compound, case, method, remark, mean ICOHP for I-Si pairs where the added I binds to 1 Si [eV], "⟨ICOBI⟩(I–Si), added I, CN_Si = 1"
"4H-SiC(0001), with one H on each top Si atom, after replacing 1.0 H per nm² by I", 0.98 nm² cell, r2SCAN+rVV10, from a provisional projection; on the hexagonally stacked one of this polytype's two terraces, -5.38, 0.89